r²SCAN+rVV10 run on (101) face of alpha-cristobalite SiO₂ carrying 4.9 hydroxyls per square nanometre as single silanols, O atom (in C6H20HfN3O3Zr; bonded to H, Hf and Zr) of the adsorbed product of the step Hf-O-H* + Zr(NMe2)4 → Hf-O-Zr(NMe2)3* + HNMe2 (earlier: HfCl4 binds at O-H and loses Cl as HCl, then H2O replaces the grafted group's Cl with OH, releasing HCl (three times)), adsorbate coverage of 0.61 per nm² (remark: the product may have lower forms) finished: length of the O–H bond = 0.96 Å, length of the O–Hf bond = 2.02 Å, length of the O–Zr bond = 2.38 Å, height above the topmost non-hydrogen atom of the adsorbate-free surface = 2.5 Å